C22H28I4N4O2PtS2 in P-1, triclinic was studied in r²SCAN+rVV10, where its average Bader volume of I equals 45.7 Å3. VMo2Si in P42/mmc, tetragonal was studied in DFT (r2SCAN), where its absorption cross section per unit volume of a small sphere in water from 400 to 700 nm equals 8.7 μm²/μm³ and its absorption cross section per unit volume of a small sphere in water from 700 to 1350 nm equals 3.1 μm²/μm³. Mg2Rh5PdB2 in P4/mbm was studied in DFT (r2SCAN), where its average Bader volume of Mg equals 5.5 Å3, its average Bader volume of Rh equals 18.1 Å3, its average Bader volume of Pd equals 15.7 Å3 and its average Bader volume of B equals 7.0 Å3. KCd(NO2)3 in R3, rhombohedral was studied in DFT (r2SCAN), where its shear modulus μ equals 12.9 GPa, its tensile modulus equals 34.4 GPa, its ν equals 0.34, its theoretical density equals 3.20 g/cm^3, its incompressibility K equals 35.2 GPa and its universal anisotropic index equals 1.7. TmIrGe in Pnma, orthorhombic was studied in DFT (r2SCAN), where its mean interband ε″ (800–2500 nm) equals 22. Within DFT (r2SCAN), TiIrPdGa in I-4m2 is found to have an interband ε2 at 0.5 eV of 39, an interband ε2 at 0.75 eV of 32, an interband ε2 at 1 eV of 33, an interband ε2 at 1.25 eV of 30, an interband ε2 at 1.5 eV of 31 and an interband ε2 at 2 eV of 23. K2Pb2O3 in I213, cubic was studied in r²SCAN with spin–orbit coupling, where its valence-band spin-splitting energy equals 0.00 meV, its valence-band spin-splitting coefficient α equals 0.12 eV Å, its spin-splitting energy ΔE (CB) equals 82 meV and its spin-splitting coefficient αCB equals 0.95 eV Å. Rb2PbSn2S4 in C2/m, monoclinic was studied in r²SCAN+rVV10, where its principal component of the electric field gradient at the rubidium site equals -3.72 ×10²¹ V/m², its EFG asymmetry parameter η at the Rb site equals 0.73, its absolute value of the nuclear quadrupole coupling constant of rubidium equals 12.0 MHz, its highest ν_NQR(Rb) equals 6.52 MHz, its principal component of the electric field gradient at the lead site equals -6.28 ×10²¹ V/m² and its EFG asymmetry parameter η at the Pb site equals 0.72. Sr2SnSe3 in Immm, orthorhombic was studied in r²SCAN+rVV10 shifted to the HSE06 gap, where its RI (long-wavelength limit) equals 2.84, its optical dielectric constant equals 8.09, its RI at 589 nm equals 4.14, its birefringence in the long-wavelength limit equals 0.569, its birefringence (λ = 589 nm) equals 3.321 and its photon energy hν at the 1 per micron onset of direct absorption equals 1.94 eV. Ni2TeSe in Amm2, orthorhombic was studied in DFT (r2SCAN), where its mean net atomic charge of Ni from Bader analysis equals 0.20 e, its mean net atomic charge of Te from Bader analysis equals 0.02 e and its mean net atomic charge of Se from Bader analysis equals -0.43 e. Within DFT (r2SCAN), orthorhombic MgB12C2 is found to have an electron effective mass mn* (density of states) of 1.1 m₀, a 300 K effective density of conduction-band states NC of 3e+19 cm^-3, an energy separation between the two lowest conduction bands of 0.43 eV, a mh* of 0.99 m₀, a hole density-of-states effective mass of 1.5 m₀ and a Nv at 300 K of 4.6e+19 cm^-3. ScRh2Al in Fm-3m, cubic was studied in DFT (r2SCAN), where its bare Drude plasma energy equals 2.80 eV, its lowest plasmon energy equals 15.64 eV, its −ε′/ε″ (633 nm) equals 0.38, its αs (opaque sample) equals 44 %, its luminous transmittance T_lum for a 10 nm thin film equals 41 % and its mean interband ε″ (800–2500 nm) equals 44. Within DFT (r2SCAN), Ba2SrCaO4 in P2/m, monoclinic is found to have a stiffness coefficient c46 of 2.2 GPa. Mn2RhAu6 in C2/m was studied in DFT (r2SCAN), where its stiffness coefficient c46 equals 3.3 GPa. Fr2MnF4 in I4/mmm, tetragonal was studied in r²SCAN+U, where its largest spin magnetic moment in an atom-centered sphere equals 4.22 μ_B. Within DFT (r2SCAN), TaRuRhAl in F-43m, cubic is found to have a net magnetization of 0.14 T and a spin polarization at EF of 31 %.